La2Co15Ni2 in R-3m was studied in DFT (r2SCAN), where its maximum local magnetic moment equals 1.92 μ_B, its magnetic polarization J equals 1.21 T, its magnitude of the spin polarization at the Fermi level equals 67 % and its E(lowest non-FM order) − E(FM) equals 132 meV per magnetic atom.

Ag2SiO5 in P-1 was studied in DFT (r2SCAN) (remark: the magnetic order is undecided), where its maximum local magnetic moment equals 0.55 μ_B, its magnetic polarization J equals 0.00 T, its magnitude of the spin polarization at the Fermi level equals 0.00 % and its E(lowest non-FM order) − E(FM) equals -3 meV per magnetic atom.